First-principles data

Rh2O3(II)-type In₂O₃ by LDA => mean electron mass 0.14 m_e; vs measured: In2O3 (Ia-3): electron mass 0.3 m_e (crystalline)